Computed values

- free-standing ZrO2 slab (parent phase: tetragonal P42/nmc, orientation: (110), cation layers: 8), indexed on a 3.6 × 3.6 × 5.2 Å cell, with 2 H2O taken up on each face per 26 Å² cell: r²SCAN on r²SCAN+rVV10 geometries (remark: the same calculation in r2SCAN+rVV10 missed its lab check) surface energy γ (mean of both faces, relative to the crystal and free H2O at 0 K) -0.3 J/m^2, ΔE_ads per H2O vs. the bare slab (exothermic if negative) -1.677 eV
- free-standing (100) slab of polar orthorhombic (Pca21) Hf0.5Zr0.5O2 with 6 cation layers, polar axis c, Hf and Zr in alternate planes, with 2 × (O added as a peroxide) on each face per 26 Å² cell: LDA on r²SCAN+rVV10 geometries (remark: not checked against measurements) surface energy γ (mean of both faces, relative to the crystal and free O2 at 0 K) 1.7 J/m^2, ΔE vs. bulk m-phase (P21/c) and free O2 at 0 K 503.7 meV per cation, bulk energy difference ΔE, parent phase minus monoclinic (P21/c) phase 43.3 meV per cation, adsorption energy per O atom as peroxide, relative to the bare film and O2 (negative if favorable) -0.069 eV, vacuum level offset ΔE_vac (positive polar face minus negative polar face) -0.14 eV
- freestanding (100)-oriented antipolar Pbca HfO2 thin film with a thickness of 7 cation layers, indexed on a 10.0 × 5.2 × 5.0 Å cell, bare: r²SCAN+rVV10 (remark: not checked against measurements) surface energy γ (mean of both faces) 2.5 J/m^2, excess energy over the monoclinic bulk crystal (space group P21/c) 599.9 meV per cation, bulk energy difference ΔE, parent phase minus monoclinic (P21/c) phase 24.0 meV per cation, size of the vacuum-level shift from one face to the other 0.21 eV